Calculations on bare m-HfO$_2$(001) in a rearranged geometry after 1:2 exchange of oxygen for fluorine at 11.4 O sites/nm² (1.05 nm² cell) with r²SCAN+rVV10 (remark: a rebuilt layer, which a real surface needn't reach) yield a mean net atomic charge (Bader) of added F with 2 Hf neighbours of -0.76 e and an average F-Hf distance for added F with 2 bonded Hf neighbors of 2.104 Å.